Calculated properties

Calculations on a Hf atom (bonded to 1 N at 2.04 Å and 5 O at 2.06 to 2.39 Å; bonded to the added N; 2.8 Å into the amorphous HfO2 from the electrode's outer plane) at N on O's site (1.6 Å into the amorphous HfO2 from the electrode's outer plane) in a stack of amorphous HfO$_2$ sandwiched between Ti$_3$AlC(001) electrodes with PBEsol ΔSCF on r²SCAN geometries (remark: atoms' shifts narrowly missed their lab check; one small model of the interface; the stack's own moments are left out; the oxide's binding energies are probably too high) yield a Hf 4f binding-energy shift from gaseous HfF$_4$ (Fermi-level reference for the solid, vacuum-level reference for the gas) of -8.69 eV. Calculations on a Hf atom (bonded to 5 O at 2.03 to 2.29 Å and 1 N at 2.14 Å; bonded to the added N; 3.0 Å into the amorphous HfO2 from the electrode's outer plane) at N on O's site (2.1 Å into the amorphous HfO2 from the electrode's outer plane) in a stack of amorphous HfO$_2$ capacitor with TaN(001) electrodes and 4.8 excess O atoms per nm² with PBEsol ΔSCF on r²SCAN geometries (remark: atoms' shifts narrowly missed their lab check; one small model of the interface; the stack has a lower, rebuilt form; includes a wider rearrangement of the stack; the oxide's binding energies are probably too high) yield a Hf 4f binding-energy shift from gaseous HfF$_4$ (Fermi-level reference for the solid, vacuum-level reference for the gas) of -8.69 eV.